crystal; space group; case; method; remark; result
In4BAs4Sb; R3m; -; PBEsol; -; min. optical phonon freq. at Γ (imag. as negative) 26.54 cm-1
Ga3SbN3As; P3m1; -; HSE06; -; min. optical phonon freq. at Γ (imag. as negative) 44.54 cm-1
KNaSn2Cl6; R3; -; r2SCAN; -; "min. optical phonon freq. at Γ (imag. as negative) 41.73 cm-1; average ε∞ 3.004; direction-averaged n(0) 1.733; double refraction (ne − no) -0.027"
KRhSe2; R3m; -; HSE12; -; min. optical phonon freq. at Γ (imag. as negative) 98.36 cm-1
SrCd5; P6/mmm; -; SOGGA11; doubtful: it relaxed to a cell whose proportions differ from the given one's by over 8%; min. optical phonon freq. at Γ (imag. as negative) 34.46 cm-1
InS; R-3m; (0001) biaxial strain, ε = -3%; rev-vdW-DF2; -; min. optical phonon freq. at Γ (imag. as negative) 46.18 cm-1
PbMgC2O6; R-3; constrained to the BaMgC2O6 lattice; PBEsol; -; min. optical phonon freq. at Γ (imag. as negative) 77.68 cm-1
Tl3Ga3SeS2Te3; P1; pressure: 1 GPa; r2SCAN+D3(BJ); -; min. optical phonon freq. at Γ (imag. as negative) 32.22 cm-1
Al7As5Sb2; R3m; pressure: 6 GPa; HSE06; -; min. optical phonon freq. at Γ (imag. as negative) 34.03 cm-1
NbMo2C; Cmcm; -; PBEsol; -; min. optical phonon freq. at Γ (imag. as negative) 146.6 cm-1
NiSe2; P-3m1; +2.4% biaxial strain in the (0001) plane; r2SCAN+D3(BJ); -; min. optical phonon freq. at Γ (imag. as negative) 123.5 cm-1
1T-PdS2; P-3m1; on the lattice of PdSe2; BEEF-vdW; -; min. optical phonon freq. at Γ (imag. as negative) 214.7 cm-1